Calculated properties

We ran GLLB-SC on C9H10N2 (space group P21) and found that its mean electron mass is 1.63 m_e.

We ran r²SCAN+rVV10 on intermetallic YRhZn4 (space group F-43m) and found that its volume is 15.3 Å³/atom.

When tin silicide (SnSi5) (space group R32) is calculated with GGA-PBEsol, the bulk modulus is 81 GPa.

We ran GGA-PBEsol on intermetallic Ir2PtMn (space group Pmmm) and found that its volume is 13.7 Å³/atom.